Computed values

When Eu substituting for Ba in BaPt4In (space group F-43m) (1 in 4) is calculated with DFT-PBEsol, the lattice constant a is 7.690 Å, the doped-site bond distance d_avg, averaged over the 16 nearest neighbours is 3.175 Å and the atomic volume change ΔΩ/Ω0 is -1.337 %.

When a neutral vacant cobalt site (6-fold site) in Co₇Ge₆Zr₄ (space group Im3̄m, No. 229) (simulation box of 34 atoms) is calculated with DFT-r2SCAN, the mean outward NN displacement Δr around the defect is 0.015 Å and the maximum host-atom displacement Δr_max is 0.015 Å.